compound, theory, remark, activation barrier from the adsorbed reactant [eV]
the reaction CoH(PF3)3* → CoH(PF3)2* + PF3* on Co/Si-terminated CoSi2(110), r2SCAN+rVV10//rev-vdW-DF2, the same calculation in rev-vdW-DF2 missed its lab check, 1.04